Calculated properties

We ran r2SCAN on InN2Ta (space group P6_3/mmc) and found that its density is 11.72 g/cm³, its energy above competing phases is 408 meV/atom and its cohesive energy is 5.42 eV/atom.